{"formula": "LaCuS2", "sg": "Pnma", "case": "(100) surface, 21.5 Å film", "xc": "vdW-DF-C09", "electron affinity [eV]": 3.37}
{"formula": "W5S7Se3", "sg": "Cm", "case": "sheet, 2 layers", "xc": "r2SCAN+D3(BJ)", "remark": "doubtful", "electron affinity [eV]": 3.75}
{"formula": "ordered Si0.5Ge0.25Sn0.25 (100)", "sg": "P2/m", "case": "H-terminated 13.3 Å slab", "xc": "r2SCAN+rVV10", "electron affinity [eV]": 4.01}
{"formula": "SrSbO2Cl (100)", "sg": "Cmcm", "case": "11.3 Å thick layer", "xc": "DFT-PBEsol", "electron affinity [eV]": 4.24}
{"formula": "SrMg2O3", "sg": "Immm", "case": "(010) surface, 6.2 Å film", "xc": "r2SCAN+D3(BJ)-ATM", "electron affinity [eV]": 1.48}
{"formula": "Na2AuCoO4 (sodium gold cobalt oxide)", "sg": "Amm2", "case": "(010) surface, 5.4 Å thick layer", "xc": "DFT-r2SCAN", "remark": "not the ground state", "electron affinity [eV]": 4.12}
{"formula": "HgZn2S3 (mercury zinc sulfide)", "sg": "P3m1", "case": "(11-20) surface, 3.9 Å thick layer", "xc": "HISS", "electron affinity [eV]": 3.38}
{"formula": "pyrite-type GeN2 (001)", "case": "4.7 Å thick layer", "xc": "rev-vdW-DF2", "electron affinity [eV]": 4.58}
{"formula": "CuInS2 (copper indium sulfide)", "sg": "Pnma", "case": "(100) surface, 19.2 Å thick layer", "measured": "CuInS2 (chalcopyrite, I-42d): electron affinity = 4.04 eV", "xc": "DFT-HSE06", "electron affinity [eV]": 4.82}
{"formula": "Ca2MnI6 (calcium manganese iodide)", "sg": "P-31m", "case": "two-dimensional crystal, 1-layer", "xc": "rVV10", "electron affinity [eV]": 4.20}
{"formula": "InGeTe", "sg": "R-3m", "case": "two-dimensional crystal, 1-layer", "xc": "HSE06+D3(BJ)", "electron affinity [eV]": 4.71}
{"formula": "Sr4BiTe2Br (100)", "sg": "I4/mmm", "case": "13.2 Å thick layer", "xc": "DFT-r2SCAN", "electron affinity [eV]": 2.33}